Cohesive energy: theory against experiment

2H-MoSe2
- lab: 4.55 eV per atom (heats of formation)
- calculated, r2SCAN+rVV10: 4.56 eV/atom
- calculated, DFT (r2SCAN): 4.31 eV/atom

rock-salt CsF
- lab: 711 kJ/mol, or 3.68 eV per atom (heats of formation)
- lab: 164.5 kcal/mol, or 3.567 eV per atom
- lab: 3.56 eV per atom
- lab: 171.5 kcal/mol, or 3.718 eV per atom
- calculated, diffusion Monte Carlo on cohesion (with LDA's fixed nodes): 3.67 eV/atom
- calculated, DFT (r2SCAN): 3.64 eV/atom
- calculated, AFQMC on cohesion (with the RPA's size correction): 3.72 eV/atom
- calculated, diffusion Monte Carlo, on the r2SCAN structure: 3.64 eV/atom
- calculated, DFT-PBE: 3.57 eV/atom

AlB2-type TaB2 (P6/mmm)
- lab: 502.9 kcal/mol, or 7.269 eV per atom (derived from the formation enthalpy)
- lab: 7.37 eV per atom (hexagonal, atomization energy from thermochemical data at 298 K)
- calculated, DFT (r2SCAN): 7.46 eV/atom
- calculated, DFT-PBE: 7.53 eV/atom
- calculated, the RPA on formation and cohesion (on r2SCAN's orbitals): 7.08 eV/atom
- calculated, r2SCAN+rVV10: 7.68 eV/atom
- calculated, RPA, on the r2SCAN structure: 7.08 eV/atom

rock-salt SnTe (Fm-3m)
- lab: 568 kJ/mol, or 2.94 eV per atom (heats of formation)
- calculated, the RPA on formation and cohesion (on PBEsol's orbitals): 2.91 eV/atom
- calculated, RPA, on the r2SCAN+rVV10 structure: 3.05 eV/atom
- calculated, diffusion Monte Carlo, on the r2SCAN structure: 3.12 eV/atom
- calculated, DFT-PBE: 3.08 eV/atom
- calculated, DFT (r2SCAN): 3.03 eV/atom

NaCl-type LaP
- lab: 1050 kJ/mol, or 5.441 eV per atom (heats of formation)
- calculated, DFT-PBE: 5.45 eV/atom
- calculated, r2SCAN+rVV10: 5.71 eV/atom
- calculated, DFT (r2SCAN): 5.48 eV/atom

alpha-GeSe (Pnma)
- lab: 642 kJ/mol, or 3.33 eV per atom (heats of formation)
- calculated, r2SCAN+rVV10: 3.59 eV/atom
- calculated, diffusion Monte Carlo, on the r2SCAN+rVV10 structure: 3.4 eV/atom
- calculated, DFT-PBE: 3.4 eV/atom
- calculated, AFQMC, on the r2SCAN+rVV10 structure: 3.5 eV/atom
- calculated, DFT (r2SCAN): 3.41 eV/atom

α-Al2O3
- lab: 3052 kJ/mol, or 6.326 eV per atom (α, 0 K, from formation enthalpies)
- calculated, r2SCAN+rVV10: 6.58 eV/atom
- calculated, DFT (r2SCAN): 6.45 eV/atom
- calculated, the RPA on formation and cohesion (on PBEsol's orbitals): 6.05 eV/atom
- calculated, DFT-PBE: 6.23 eV/atom
- calculated, the RPA on formation and cohesion (on r2SCAN's orbitals): 6.17 eV/atom

PbO (Pbcm)
- lab: 3.4134 eV per atom (yellow, 0 K)
- calculated, DFT-PBE: 4.11 eV/atom

antifluorite Na2Se (Fm-3m)
- lab: 2.72 eV per atom (heats of formation)
- calculated, diffusion Monte Carlo on cohesion (with LDA's fixed nodes): 2.87 eV/atom
- calculated, r2SCAN+rVV10: 2.91 eV/atom
- calculated, the RPA on formation and cohesion (on r2SCAN's orbitals): 2.77 eV/atom
- calculated, DFT-PBE: 2.67 eV/atom
- calculated, DFT (r2SCAN): 2.83 eV/atom

CdI2-type VBr2
- lab: 3.81 eV per atom (heats of formation)
- calculated, DFT (r2SCAN): 3.74 eV/atom

zinc-blende InAs (F-43m)
- lab: 145 kcal/mol, or 3.14 eV per atom
- calculated, the RPA on formation and cohesion (on r2SCAN's orbitals): 2.95 eV/atom
- calculated, DFT-PBE: 2.88 eV/atom
- calculated, DFT (r2SCAN): 3.02 eV/atom
- calculated, AFQMC, on the r2SCAN+rVV10 structure: 3.1 eV/atom
- calculated, AFQMC on cohesion (with the RPA's size correction): 3.11 eV/atom

alpha-Fe
- lab: 99.3 kcal/mol, or 4.31 eV per atom (298 K)
- lab: 418 kJ/mol, or 4.33 eV per atom (bcc)
- calculated, r2SCAN+rVV10: 4.92 eV/atom
- calculated, DFT-PBE: 4.91 eV/atom
- calculated, DFT (r2SCAN): 4.66 eV/atom